Calculated properties

Task: estimate the r²SCAN result for In_Ge in CaGeHgSe₃ in P6̄, No. 174 (1 in every 6 substituted).
Answer: substitutional energy -0.64 eV

Task: estimate the AM05 result for AlGa₃InN₆Sc in Cm, No. 8.
Answer: electron effective mass 0.20 m_0

Task: estimate the PBE result for the (112̄0) Pb₅S₄Te surface in R3̄m, No. 166 (4.3 Å thin film).
Answer: computed energy band gap 1.67 eV

Task: estimate the LDA result for a sheet of NaBiCl4 in C2/m (2 layers).
Answer: VBM depth below vacuum 7.72 eV

Task: estimate the PBEsol result for P_O (5-fold site) in BaSrTi₂O₆ (BST50) in R3m, No. 160 (1 in every 18 substituted).
Answer: unit-cell parameter a 5.667 angstrom, unit-cell parameter c 13.99 angstrom, average of the 2 shortest interatomic distances from the doping site 2.360 angstrom and volume change per atom 4.621 %

Task: estimate the PBE result for HfSi₈Ti₃W₃Zr in Pmm2, No. 25.
Answer: avg. distance from Hf to its 12 NNs 2.906 angstrom

Task: estimate the LDA result for the (110) surface of Rh-Ni-Al compound RhNiAl₂ in P4/mmm, No. 123 (4.2 Å thin film).
Answer: D(E) averaged from about 0.2 eV below to about 0.2 eV above EF 0.569 states/eV per atom

Q: What does PBEsol give for Sn substituting for Al in CuPt-ordered InAlP2 in R3m (25% Sn)?
A: The unit-cell parameter a is 4.076 angstrom, the unit-cell parameter c is 19.54 angstrom, the average of the 4 shortest interatomic distances from the doping site is 2.592 angstrom and the volume change per atom is 3.139 %.